Calculated properties

## CaMg6Ag6 (Immm)
DFT-r2SCAN results
resistivity times mean free path along worst axis: 14.7 ×10⁻¹⁶ Ω m²

## Nb5GaSi2 (I4/mcm)
DFT-r2SCAN results
resistivity times mean free path along worst axis: 21.2 ×10⁻¹⁶ Ω m²

## MoNi₄Rh (#12)
DFT-r2SCAN results
resistivity times mean free path along worst axis: 11.4 ×10⁻¹⁶ Ω m²
spin polarisation of current: 6 %

## ScMg₃Pd₃ (#160)
DFT-r2SCAN results
resistivity times mean free path along worst axis: 20.0 ×10⁻¹⁶ Ω m²

## Ca2Zn5Al (Cmcm)
DFT-r2SCAN results
resistivity times mean free path along worst axis: 24.3 ×10⁻¹⁶ Ω m²

## HfMo₂Ga₂ (#127)
DFT-r2SCAN results
resistivity times mean free path along worst axis: 40.8 ×10⁻¹⁶ Ω m²

## MnNi₉Zn₂ (#123)
DFT-r2SCAN results
resistivity times mean free path along worst axis: 10.6 ×10⁻¹⁶ Ω m²
spin polarisation of current: 39 %

## Ta₄FeAs (#124)
DFT-r2SCAN results
resistivity times mean free path along worst axis: 34.3 ×10⁻¹⁶ Ω m²
spin polarisation of current: 5 %

## Co₂AgZn₃ (#65)
DFT-r2SCAN results
resistivity times mean free path along worst axis: 14.2 ×10⁻¹⁶ Ω m²
spin polarisation of current: 92 %

## Co₂AuZn₃ (#65)
DFT-r2SCAN results
resistivity times mean free path along worst axis: 14.7 ×10⁻¹⁶ Ω m²
spin polarisation of current: 88 %

## Zr₃FeZn₂ (#123)
DFT-r2SCAN results
resistivity times mean free path along worst axis: 79.7 ×10⁻¹⁶ Ω m²

## La₂AgAl₇ (#99)
DFT-r2SCAN results
resistivity times mean free path along worst axis: 58.2 ×10⁻¹⁶ Ω m²

## Ba₄GeI₃ (#13)
r2SCAN+rVV10 results
resistivity times mean free path along worst axis: 49.4 ×10⁻¹⁶ Ω m²

## Ba₃Zn₈In₃ (#71)
DFT-r2SCAN results
resistivity times mean free path along worst axis: 28.7 ×10⁻¹⁶ Ω m²

## FeIr₂ (#139)
DFT-r2SCAN results
resistivity times mean free path along worst axis: 11.3 ×10⁻¹⁶ Ω m²

## La3Rh2AgIn3 (P-62m)
DFT-r2SCAN results
resistivity times mean free path along worst axis: 33.6 ×10⁻¹⁶ Ω m²